Simulation summary

When Bi3Sb in R-3m is calculated with r2SCAN+rVV10, the modulus of rigidity is 18 GPa and the modulus of elasticity in tension is 45 GPa. We ran r2SCAN+U on tetragonal TiSn2O6 in P42/mnm and found that its modulus of rigidity is 105 GPa and its modulus of elasticity in tension is 271 GPa.